{"compound": "TaVN", "space_group": "P4/nmm", "method": "PET-OMAD-S (machine-learned potential)", "bulk modulus [GPa]": 269}
{"compound": "rhombohedral B6Ta2Ti", "space_group": "R-3m, #166", "method": "GGA-PBEsol", "bulk modulus [GPa]": 303}